At the r2SCAN+rVV10 level, tetragonal CdGaAlSe4 [I-4, tetragonal] shows an E(VB) − E(VB−1) of 0.00 eV.

At the r2SCAN+rVV10 level, LiTl3Cl6 [P21/c] shows an E(VB) − E(VB−1) of 0.00 eV.

According to r²SCAN, trigonal LaMgReO6 [P312, trigonal] has an E(VB) − E(VB−1) of 0.09 eV.

According to r²SCAN, tetragonal Ba2YO3Br [P4/nmm, tetragonal] has an E(VB) − E(VB−1) of 0.00 eV.

At the r²SCAN level, monoclinic Ba6Zn7F26 [C2/m, monoclinic] shows an E(VB) − E(VB−1) of 0.02 eV.

At the r2SCAN+rVV10 level, monoclinic CsCl4F [C2/m, monoclinic] shows an E(VB) − E(VB−1) of 0.02 eV.

According to r2SCAN+rVV10, monoclinic NdSm3S6 [P2_1/m, monoclinic] has an E(VB) − E(VB−1) of 0.37 eV.

According to r²SCAN, monoclinic AgInMoO5 [C2/c, monoclinic] has an E(VB) − E(VB−1) of 0.13 eV.

At the r2SCAN+rVV10 level, monoclinic C15H15NO3 [P2_1, monoclinic] shows an E(VB) − E(VB−1) of 0.00 eV.

At the r²SCAN level, Cs2KF3 [Immm] shows an E(VB) − E(VB−1) of 0.01 eV.

According to r²SCAN, rhombohedral Li4Dy3ScSe8 [R-3m, rhombohedral] has an E(VB) − E(VB−1) of 0.00 eV.

At the r2SCAN+rVV10 level, K4Ba2GeP4 [Cc] shows an E(VB) − E(VB−1) of 0.02 eV.